Ta2O5 (tantalum pentoxide) in Cm, #8 (+4.5% shear strain between [100] and [010]) was studied in PBEsol, where its effective mass of electrons equals 2.31 mₑ.
Within PBEsol, Ce3ZrO8 in C2/c, #15 (+1.2% biaxial strain in the (010) plane) is found to have an a-axis lattice constant of 10.76 Å, a length of lattice vector b of 10.64 Å, a length of lattice vector c of 5.408 Å, a density ρ of 6.861 g/cm³, a mean nearest-neighbour distance of 2.194 Å and a shortest O nearest-neighbour distance of 2.082 Å.
Within r2SCAN, FeNiN in P4/mmm, #123 is found to have a density of states within about 0.2 eV of the Fermi energy of 0.589 states/eV per atom, a Fermi-surface average of v_F of 3.091 10⁵ m/s, a spin polarization near the Fermi level of -22.04 % and a maximum atom-resolved spin moment of 2.838 μ_B.
Nb2S5 in Pbam was studied in PBE, where its energy difference ΔE with respect to the Cmmm phase equals -44.02 meV/atom.